Task: estimate the r2SCAN, on the structure from HSEsol, of the electrons alone, at long wavelengths result for Rb₂CdSnS₄ (#121).
Answer: index of refraction computed with r²SCAN 2.091 and birefringence calculated with r²SCAN 0.257

Task: estimate the r2SCAN+rVV10 result for zinc-blende CdTe (F-43m).
Answer: κ_L along a at 300 K (BTE, r2SCAN) 5.41 W/m-K, b-axis lattice thermal conductivity at 300 K from the Boltzmann transport equation with r2SCAN 5.41 W/m-K, c-axis lattice thermal conductivity at 300 K from the Boltzmann transport equation with r2SCAN 5.41 W/m-K, phonon mean free path at 50% cumulative lattice thermal conductivity at 300 K (BTE, r2SCAN) 150.0 nm, κ_L (avg., isotopically pure, 300 K, r2SCAN-BTE) 5.53 W/m-K and proportion of heat-carrying phonon scattering due to four-phonon interactions in an r2SCAN BTE calculation at 300 K 36.0 %
Measurements on it find a thermal conductivity of 6.28 W/(m K) and a thermal conductivity of 5.85 W/(m K) (sphalerite, 300 K).

Q: What does HSE give for Cu₂ZnSiTe₂Se₂ (#5)?
A: The V/N is 24 Å3/atom.

Q: What does the bands' velocities (r2SCAN, with PBEsol's spin-orbit correction) give for La₂SbO (#129)?
A: The r2SCAN plasma frequency is 3.22 eV.